First-principles data

Formula & Space group & Method & Remark & Hole conductivity effective mass (directional harmonic mean) [mₑ] \\
\hline
hexagonal tripotassium antimonide & - & TASK & doubtful & 2.257 \\
cubic BeZn3S4 & P-43m & rSCAN & - & 0.478 \\